junction of two fcc Rh(111) electrodes with 7.1 F atoms per nm² between them, from bottom to top, no twist between close-packed directions, aligned leads by DFT (r2SCAN) (remark: an idealized interface) → mean Bader net charge q of the F atoms in the interfacial layer -0.63 e, closest F-Rh approach 2.02 angstrom